PBEsol gives Zn3PdNi2Sc6 (Cmmm, #65) a bulk elastic modulus of 99 GPa.
rev-vdW-DF2 predicts that ordered Sn0.5Si0.5Se2 (I-4, #82) has a bulk elastic modulus of 21 GPa.
PBEsol gives RuScSr2O6 (Fm-3m, #225) (remark: not the ground state) a bulk elastic modulus of 163 GPa.
LDA predicts that Zn2CdMgS4 (R3m, #160) has a bulk elastic modulus of 79 GPa.
HSE06 predicts that TaVIr2 (I-4m2) has a bulk elastic modulus of 307 GPa.
MACE-MPA-0+D3(BJ) (machine-learned potential) gives SbGaTe3 (P2_1/m, #11) a bulk elastic modulus of 32 GPa.
LDA predicts that ordered Ba0.25Sr0.75S (P4/mmm, #123) has a bulk elastic modulus of 56 GPa.
LDA gives Al2CuAgTe4 (I-42m, #121) a bulk elastic modulus of 60 GPa.